Computed values

RbBe4As2P (C2/m, No. 12)
functional: DFT (r2SCAN)
energy of mixing from RbBe4P3 and RbBe4As3 in the R-3m structure: 9.702 meV/atom